* clean Mo(110) surface, surface Mo atom (bonded to H and 10 Mo, and to Si of the adsorbate; 0.1 Å above the adsorbate-free surface's top heavy atom; one of 2 alike) beside reacted SiH3(NEt2) (split into C4H11NSi (on Mo) and 2 × H (on Mo)), at a coverage of 0.89/nm²: PBEsol ΔSCF on r2SCAN+rVV10 geometries (remark: its lab check passed, but had no case like this; other products may be lower) Mo 3d5/2 core-level binding energy relative to EF (calibrated against one experimental peak) 227.64 eV, ΔBE(Mo 3d5/2) vs. the substrate peak -0.25 eV